First-principles data

isolated neutral S–Mo atom pair, lowest electronic state found, relative to the separated-atom limit by scalar-relativistic Hartree-Fock (remark: not checked against measurements) -> E_int at R = 0.5 Å 1251.6 eV, E_int at R = 0.6 Å 722.3 eV, E_int at R = 0.7 Å 447.2 eV, E_int at R = 0.8 Å 285.0 eV, E_int at R = 0.9 Å 182.1 eV, E_int at R = 1 Å 116.6 eV
isolated neutral Co–Sn atom pair, lowest electronic state found, relative to the separated-atom limit by scalar-relativistic MP2 (remark: not checked against measurements; less sure, as one determinant describes the pair poorly) -> E_int at R = 1.2 Å 63.19 eV, E_int at R = 2 Å 0.963 eV, E_int at R = 2.2 Å -1.182 eV
isolated neutral Sc–Zn atom pair, lowest electronic state found, relative to the separated-atom limit by scalar-relativistic LDA (remark: not checked against measurements) -> E_int at R = 0.5 Å 1126.6 eV, E_int at R = 0.6 Å 591.5 eV, E_int at R = 0.7 Å 336.8 eV, E_int at R = 0.8 Å 205.6 eV, E_int at R = 0.9 Å 130.7 eV, E_int at R = 1 Å 84.15 eV
an isolated pair of neutral Co and Kr atoms, lowest electronic state found, relative to the separate atoms by scalar-relativistic ωB97M-V (remark: not checked against measurements) -> E_int at R = 0.6 Å 879.7 eV, E_int at R = 0.7 Å 515.9 eV, E_int at R = 0.8 Å 300.9 eV, E_int at R = 0.9 Å 177.2 eV, E_int at R = 1 Å 109.1 eV, E_int at R = 1.1 Å 69.19 eV
isolated neutral P–W atom pair, lowest electronic state found, relative to the separated-atom limit by scalar-relativistic r²SCAN (remark: not checked against measurements; lacks spin-orbit coupling, which matters here) -> E_int at R = 1.5 Å 9.688 eV, E_int at R = 1.6 Å 4.021 eV, E_int at R = 1.8 Å -1.918 eV, E_int at R = 2 Å -3.845 eV
an isolated pair of neutral Na and Al atoms, lowest electronic state found, relative to the separate atoms by scalar-relativistic ωB97M-V (remark: not checked against measurements) -> E_int at R = 1.4 Å 9.231 eV, E_int at R = 1.5 Å 6.985 eV, E_int at R = 1.6 Å 5.322 eV, E_int at R = 1.8 Å 3.062 eV, E_int at R = 2 Å 1.636 eV, E_int at R = 2.2 Å 0.615 eV
isolated neutral Ne–Na atom pair, lowest electronic state found, relative to the separated-atom limit by scalar-relativistic ωB97M-V (remark: not checked against measurements) -> E_int at R = 0.1 Å 8370.0 eV, E_int at R = 0.125 Å 5876.2 eV, E_int at R = 0.15 Å 4343.4 eV, E_int at R = 0.2 Å 2629.6 eV, E_int at R = 0.25 Å 1711.4 eV, E_int at R = 0.3 Å 1147.8 eV
isolated neutral Ne–Rh atom pair, lowest electronic state found, relative to the separated-atom limit by scalar-relativistic MP2 (remark: not checked against measurements) -> E_int at R = 2.6 Å 0.157 eV, E_int at R = 2.8 Å 0.087 eV
isolated neutral Na–Rh atom pair, lowest electronic state found, relative to the separated-atom limit by scalar-relativistic CCSD(T) (remark: not checked against measurements) -> E_int at R = 0.25 Å 5641.9 eV, E_int at R = 0.3 Å 3678.9 eV, E_int at R = 0.35 Å 2534.3 eV, E_int at R = 0.4 Å 1821.1 eV, E_int at R = 0.45 Å 1327.6 eV, E_int at R = 0.5 Å 967.8 eV
isolated neutral Tc–Cs atom pair, lowest electronic state found, relative to the separated-atom limit by scalar-relativistic r²SCAN (remark: not checked against measurements) -> E_int at R = 0.35 Å 8862.8 eV, E_int at R = 0.4 Å 6115.4 eV, E_int at R = 0.45 Å 4413.7 eV, E_int at R = 0.5 Å 3279.7 eV, E_int at R = 0.6 Å 1872.4 eV, E_int at R = 0.7 Å 1084.5 eV
isolated neutral He–Mg atom pair, lowest electronic state found, relative to the separated-atom limit by scalar-relativistic LDA (remark: not checked against measurements) -> E_int at R = 3.25 Å 0.006 eV
isolated neutral O–Ga atom pair, lowest electronic state found, relative to the separated-atom limit by scalar-relativistic MP2 (remark: not checked against measurements) -> E_int at R = 0.45 Å 670.9 eV, E_int at R = 0.5 Å 482.5 eV, E_int at R = 0.6 Å 266.0 eV, E_int at R = 0.7 Å 156.4 eV, E_int at R = 0.8 Å 94.27 eV, E_int at R = 0.9 Å 55.39 eV
an isolated pair of neutral He and Y atoms, lowest electronic state found, relative to the separate atoms by scalar-relativistic PBE0 (remark: not checked against measurements) -> E_int at R = 3.5 Å 0.033 eV
isolated neutral Na–Si atom pair, lowest electronic state found, relative to the separated-atom limit by scalar-relativistic LDA (remark: not checked against measurements) -> E_int at R = 1.4 Å 8.907 eV, E_int at R = 1.5 Å 6.325 eV, E_int at R = 1.6 Å 4.324 eV, E_int at R = 1.8 Å 1.513 eV, E_int at R = 2 Å -0.157 eV, E_int at R = 2.2 Å -1.060 eV
isolated neutral P–Ag atom pair, lowest electronic state found, relative to the separated-atom limit by scalar-relativistic MP2 (remark: not checked against measurements) -> E_int at R = 0.25 Å 7623.0 eV, E_int at R = 0.3 Å 5058.0 eV, E_int at R = 0.35 Å 3519.6 eV, E_int at R = 0.4 Å 2468.8 eV, E_int at R = 0.45 Å 1767.2 eV, E_int at R = 0.5 Å 1298.4 eV
isolated neutral Cl–Cu atom pair, lowest electronic state found, relative to the separated-atom limit by scalar-relativistic ωB97M-V (remark: not checked against measurements) -> E_int at R = 0.5 Å 948.1 eV, E_int at R = 0.6 Å 521.9 eV, E_int at R = 0.7 Å 284.9 eV, E_int at R = 0.8 Å 162.6 eV, E_int at R = 0.9 Å 97.34 eV, E_int at R = 1 Å 60.16 eV
isolated neutral Mg–Cu atom pair, lowest electronic state found, relative to the separated-atom limit by scalar-relativistic r²SCAN (remark: not checked against measurements) -> E_int at R = 1 Å 53.22 eV, E_int at R = 1.1 Å 33.11 eV, E_int at R = 1.2 Å 20.99 eV, E_int at R = 1.3 Å 13.50 eV, E_int at R = 1.4 Å 8.691 eV, E_int at R = 1.5 Å 5.481 eV
isolated neutral Cr–Sb atom pair, lowest electronic state found, relative to the separated-atom limit by scalar-relativistic ωB97M-V (remark: not checked against measurements) -> E_int at R = 2.2 Å -0.840 eV, E_int at R = 2.4 Å -1.463 eV
an isolated pair of neutral Ru and Ba atoms, lowest electronic state found, relative to the separate atoms by scalar-relativistic PBE0 (remark: not checked against measurements) -> E_int at R = 0.35 Å 9052.5 eV, E_int at R = 0.4 Å 6259.9 eV, E_int at R = 0.45 Å 4520.0 eV, E_int at R = 0.5 Å 3347.3 eV, E_int at R = 0.6 Å 1892.8 eV, E_int at R = 0.7 Å 1092.8 eV
an isolated pair of neutral Na and Os atoms, lowest electronic state found, relative to the separate atoms by scalar-relativistic MP2 (remark: not checked against measurements) -> E_int at R = 0.45 Å 1687.7 eV, E_int at R = 0.5 Å 1226.2 eV, E_int at R = 0.6 Å 668.2 eV, E_int at R = 0.7 Å 387.4 eV, E_int at R = 0.8 Å 239.5 eV
isolated neutral Ti–Hg atom pair, lowest electronic state found, relative to the separated-atom limit by scalar-relativistic PBE0 (remark: not checked against measurements) -> E_int at R = 2.2 Å 1.174 eV, E_int at R = 2.4 Å 0.260 eV, E_int at R = 2.6 Å -0.116 eV
an isolated pair of neutral Be and La atoms, lowest electronic state found, relative to the separate atoms by scalar-relativistic MP2 (remark: not checked against measurements) -> E_int at R = 1.6 Å 5.526 eV, E_int at R = 2 Å 1.043 eV, E_int at R = 2.2 Å 0.167 eV, E_int at R = 2.4 Å -0.201 eV
an isolated pair of neutral H and Nb atoms, lowest electronic state found, relative to the separate atoms by scalar-relativistic CCSD(T) (remark: not checked against measurements) -> E_int at R = 0.6 Å 63.67 eV, E_int at R = 0.7 Å 37.32 eV, E_int at R = 0.8 Å 22.20 eV, E_int at R = 0.9 Å 13.09 eV, E_int at R = 1 Å 7.334 eV, E_int at R = 1.1 Å 3.582 eV
isolated neutral Ru–Os atom pair, lowest electronic state found, relative to the separated-atom limit by scalar-relativistic PBE0 (remark: not checked against measurements) -> E_int at R = 0.4 Å 7577.4 eV, E_int at R = 0.45 Å 5256.7 eV, E_int at R = 0.5 Å 3714.1 eV, E_int at R = 0.6 Å 1999.4 eV, E_int at R = 0.7 Å 1144.8 eV, E_int at R = 0.8 Å 666.2 eV